gaseous Fe(CO)4(NH3), name: amminetetracarbonyliron by binary-encounter-Bethe (BEB) theory on Hartree-Fock orbitals with an ωB97M-V threshold (remark: not checked against measurements; its ionization threshold is unsure; Hartree-Fock's electronic state may differ from DFT's) => peak electron-impact total ionization cross section (TICS) 16.6 Å², incident electron energy at maximum ionization cross section 100 eV
gaseous Si(O)H, name: hydridooxosilicon by binary-encounter-Bethe (BEB) theory on Hartree-Fock orbitals with an ωB97M-V threshold => peak electron-impact total ionization cross section (TICS) 4.90 Å²